Computed values

DFT (PBE) gives Nb<sub>2</sub>TiHfN<sub>4</sub> (space group P2/m) (-0.75% biaxial strain in the (001) plane) a density of states N(E) averaged over approximately E<sub>F</sub> ± 0.2 eV of 0.417 states/eV per atom, an energy difference ΔE with respect to the unstrained lattice of 1.821 meV per atom and a mean in-plane stress (negative in compression) of -3.501 GPa.